{"formula": "orthorhombic intermetallic ZrAl", "sg": "Cmcm, orthorhombic", "case": "Zr self-interstitial (Zr_i)", "xc": "RPBE + transition-state theory with r2SCAN vibrations", "remark": "the same calculation in r2SCAN missed its lab check on diffusion in compounds; its lowest form is Zr on Al's site plus Al interstitial", "log10(D_defect,c / cm² s⁻¹) at 300 °C": -10.6}
{"formula": "beta-silicon carbide", "case": "O on the C site next to a C vacancy (O_C–V_C), 3C polytype, charge +1, spin 1/2, about Cs symmetry, nucleus: O with 3 Si at 1.84 to 1.85 Å, part of the defect, 3.72 Å from the atom with the most spin", "xc": "HSE06 hybrid DFT", "isotropic hyperfine interaction with the oxygen-17 nucleus [MHz]": 4.52, "¹⁷O axial hyperfine parameter b with A∥ = a + 2b [MHz]": 0.25, "eQV_zz/h at the ¹⁷O nucleus [MHz]": 6.54, "EFG asymmetry parameter η": 0.01, "site spin magnetisation (Voronoi-cell integration) [electrons]": -0.005, "integrated p spin density inside the atomic PAW sphere [electrons]": -0.002}
{"formula": "amorphous SiO2 with 4.1 OH per nm²", "case": "band of the rock of CH3 bonded to N (the 2nd highest in wavenumber of 3 such; 3 modes per cell) at the reacting site before the step O-H* + O-Hf(C5H5)(NMe2)2* → (O)2Hf(C5H5)(NMe2)* + HNMe2 (earlier: HfCp(NMe2)3 binds at O-H and loses NMe2 as HNMe2), 1.5 nm² cell", "xc": "DFT (PBEsol)", "remark": "not checked against measurements; one small patch, and a learned potential made the glass", "out-of-plane IR intensity per cell [km/mol]": 13}
{"formula": "amorphous InGaZnO4 quenched at 3 K/ps", "case": "Zn atom (bonded to 4 O; 3.53 Å from the defect) at an O vacancy (charge 0; the missing O was bonded to 2 Ga and 2 Zn; nearest metals Ga at 1.5 Å, Zn at 1.8 Å, Zn at 1.9 Å, Ga at 2.4 Å and Zn at 3.5 Å)", "xc": "r2SCAN meta-GGA", "remark": "not checked against measurements; a learned potential made the glass; with the core hole its sign may differ", "initial-state chemical shift of the Zn 1s binding energy from its mean in the defect-free film [eV]": 0.26, "Zn 1s binding energy shift without final-state effects, relative to the same atom in the absence of the defect [eV]": 0.02}
{"formula": "hydroxylated α-Al2O3(0001), with 15.3 bridging OH per nm²", "case": "Br atom (bonded to Hf; accepting 2 H bonds from O; one of 4 alike) of intact adsorbed HfBr4, coverage 0.73 per nm²", "xc": "HSE06 ΔSCF on r2SCAN+rVV10 geometries", "remark": "not checked against measurements", "EB(Br 3d5/2) − EB(Br 3d5/2, Br bonded to Hf in HfBr4 gas) [eV]": -3.83}
{"formula": "gas-phase dissociation Si(OMe)3 → Si(OMe)2 + OCH3", "xc": "r2SCAN-D4//ωB97X-D3(BJ)", "remark": "not checked against measurements", "bond dissociation energy at 0 K [eV]": 2.88}
{"formula": "gaseous ScHCl2⁻", "case": "doublet, anion of: dichlorohydridoscandium", "xc": "ωB97X-D3(BJ)", "Hirshfeld partial charge on scandium [e]": 0.11, "Hirshfeld partial charge on hydrogen [e]": -0.29, "partial charge per Cl atom (Hirshfeld) [e]": -0.41, "Hirshfeld atomic spin population of scandium": 0.96, "Hirshfeld atomic spin population of hydrogen": 0.01, "Hirshfeld spin on each Cl": 0.02}
{"formula": "clean Mo(110)", "case": "reaction MoCl5 → MoCl4* + Cl* at a full inhibitor layer of CF3COOH (bound by CF3COOH → C2OF3* + O* + ½ H2; 3.9 per nm²), 1.54 nm² supercell, gas pressure 10 Pa", "xc": "transition-state theory on optB88-vdW//r2SCAN+rVV10", "remark": "not checked against measurements; from a constrained structure, not a true saddle; the inhibitors move aside, over an unknown barrier; with estimated vibrations", "Arrhenius Ea of the reaction from the adsorbed state at 400 °C [eV]": 0.29, "decadic logarithm of the rate coefficient in s⁻¹ for reaction out of the adsorbed state at 400 °C": 9.8, "log10(r_fwd / s⁻¹) per site at 400 °C, reverse reaction neglected": 2.1}
{"formula": "splitting of Ge(OH)3-OSiH3 (model cluster for the oxide of SiGe) at its Ge–O bond with OH⁻ as the etchant in aqueous medium", "case": "with 3 extra explicit water molecules and 1 M etchant, via an associative route", "xc": "PBE0-D3(BJ)/SMD//B3LYP-D4", "remark": "this method missed its lab check", "free energy of the pre-reaction complex with respect to the isolated reactants at 25 °C [kJ/mol]": -7.9, "Gibbs free energy of the first transition state (Ge-O bond formation and H transfer) relative to the separated reactants at 25 °C [kJ/mol]": 22.4, "free energy of the adduct intermediate relative to the isolated reactants at 25 °C [kJ/mol]": -18.9, "Gibbs energy of the Ge–O cleavage transition state (TS2) at 25 °C measured from the reactants at infinite separation [kJ/mol]": 5.6, "ΔG(separated reactants → product complex) at 25 °C [kJ/mol]": -21.0}
{"formula": "SiHCl2 + CH4 abstraction channel of the gas-phase SiH2Cl2 + CH3 reaction", "xc": "r2SCAN-D4//ωB97X-D3(BJ)", "remark": "the same calculation in ωB97M-V missed its lab check on activation energies", "enthalpic barrier at 298 K from infinitely separated reactants along the doublet reaction path [kJ/mol]": 13.9}
{"formula": "the aqueous cleavage of the Si-O bond of Si(OH)2F-OSiH3 (a cluster model of SiO2) by HF with H3O⁺", "case": "3 further explicit waters, etchant at 1 mol/L, its parts already together, associative path", "xc": "ωB97M-V/SMD//B3LYP-D4", "remark": "this method missed its lab check", "electronic complexation energy (reactant complex minus separated reactants) [kJ/mol]": -39.6, "TS1 electronic energy relative to infinitely separated reactants (Si-F bond forming, H transferring) [kJ/mol]": -19.6, "electronic energy of adduct IM1 with respect to the separated reactants [kJ/mol]": -58.2, "electronic energy of TS2 (H transfer) relative to the separated reactants [kJ/mol]": -37.7, "electronic energy of the second intermediate (adduct) relative to the isolated reactants [kJ/mol]": -43.8, "relative electronic energy of TS3 (Si-O scission, separated reactants set to zero) [kJ/mol]": -34.3}
{"formula": "phosphosilicate glass with one P to eight Si (modelled as Si32P4O74)", "case": "reaction P-O + HCl → P-Cl + H-O of one molecule with one P-O bond, at one 1.58 Å bond picked for a low product, with the attacked P bonded to 4 O, and the leaving O to 1 P and 1 Si at an angle of 143° to the bond, at the transition state", "xc": "r2SCAN+rVV10", "remark": "the glass is a bond-switching model", "P–O distance (attacked atom to leaving atom) [angstrom]": 2.05, "separation between the P under attack and the incoming molecule's Cl [angstrom]": 2.58, "interatomic distance between the reacting molecule's Cl and the migrating H [angstrom]": 1.78, "leaving O–transferred H separation [angstrom]": 1.04}